First-principles data

We ran r2SCAN+rVV10 on (benzene)(1,3-cyclohexadiene)ruthenium adsorbed on bare W(110) (coverage 0.88 per nm², intact) (remark: partly dissociated, with a bond stretched by over 18%) and found that its shortest bond from adsorbate Ru to surface W is 2.36 Å, its largest adsorption-induced change in Ru-C bond length is 2.245 Å, its largest adsorption-induced change in C-C bond length is 0.100 Å and its largest adsorption-induced change in C-H bond length is 0.049 Å.
We ran r2SCAN ΔSCF on r2SCAN+rVV10 geometries on a C atom (in C4FeO4; bonded to O and Fe; one of 4 alike) of the adsorbed product of the step Fe(CO)5 → Fe(CO)4* + CO on (101) surface of α-cristobalite SiO2 with a single-silanol density of 4.9 nm⁻² (coverage 0.61 per nm²) (remark: not checked against measurements; the product may have lower forms) and found that its initial-state part of the C 1s shift (relative to C bonded to O and Fe in gaseous Fe(CO)5, a mean over 5 such atoms) is -0.69 eV.
When the reaction Si-CH3 + CH3OH → Si-OCH3 + CH4 of one molecule with one Si-CH3 bond in amorphous carbon-doped silicon oxide (SiCOH) with a methyl/Si molar ratio of unity (represented by Si22C22O33H66) (at one 1.85 Å bond picked for a low product, with the attacked Si bonded to 3 O and 1 C, and the leaving C to 3 H and 1 Si at angles of 111°, 111° and 112° to the bond) is calculated with r2SCAN+rVV10 (remark: this method missed its lab check on reaction energies; the glass is a bond-switching model), the reaction energy ΔE (from the isolated molecule and bare glass, byproduct released as gas, negative if favorable) is -1.40 eV.
We ran PBE0-D3(BJ)/SMD//B3LYP-D4 on the reaction Si(SiH3)2(OH)-SiH3 + NH3 (Si-Si cleavage, aqueous, Si cluster model) (3 further explicit waters, etchant at 1 mol/L, associative path) (remark: this method missed its lab check; the change with temperature is unreliable; rough, as its top isn't a saddle) and found that its per-bond log10 TST rate (rate in s⁻¹) for 1 M etchant at T = 80 °C is -6.1.
When the Cr_Si defect in iridium monosilicide (#62) (rich limits set by the pure elements or spontaneous vacancies, ignoring other compounds) is calculated with RPBE on r2SCAN geometries (remark: not checked against measurements), the solution energy of Cr under Ir-rich conditions, relative to bulk Cr is 1.00 eV and the solution energy of Cr under Si-rich conditions, relative to bulk Cr is 2.32 eV.
We ran DD-PBE0 on HSE06 geometries on F_O-Zr_Y in cubic yttrium oxide (charge -1, spin 1/2, on the Y site with 6 O at a mean 2.28 Å, about C1 symmetry) and found that its total net spin on fluorine atoms is 0.00 electrons, its total net spin on oxygen atoms is 0.37 electrons, its total net spin on yttrium atoms is 0.62 electrons and its total net spin on zirconium atoms is 0.00 electrons.
When an excess Sn atom in non-crystalline Si4O5N2 (charge 0, mean over cells) is calculated with HSE06 on r2SCAN geometries (remark: not checked against measurements; a learned potential made the glass; a lower path may be missing), the energy barrier to migrate 10 Å from the most stable site is 3.55 eV.
When diffusion of the pair of substitutional Zn and a vacancy on Si sites along the (211) twin boundary in C11b MoSi2 is calculated with DFT-r2SCAN (remark: not checked against measurements; may be too low, as the bulk's cell is small), the defect segregation energy, E_seg, from the MoSi2 bulk to the boundary (negative for attraction) is -2.48 eV.